trigonal vanadium molybdenum nitride VMoN2 (P-3m1), (10-10) face, 7.2 Å thin film
functional: DFT-PBE
work function Φ: 4.38 eV

rhombohedral ordered Rb0.5K0.5H (R-3m), (11-20) face, 4.1 Å thin film
functional: PBE+D3(BJ)
remark: doubtful: it includes the strain energy of another functional's geometry
surface energy per unit area: 0.31 J/m2